At the DFT (r2SCAN) level, BP (F-43m) with Ge on 3.12% of the B sites (1.3×10²¹ cm⁻³) (periodic array of neutral dopants, at the undoped r2SCAN lattice, site symmetry -43m) (remark: not checked against measurements) shows a mean nearest-neighbor distance of Ge of 2.205 Å, a displacement of Ge from the lattice site of 0.00 Å and a mean nearest-neighbor distance of the replaced atom in the undoped host of 1.964 Å.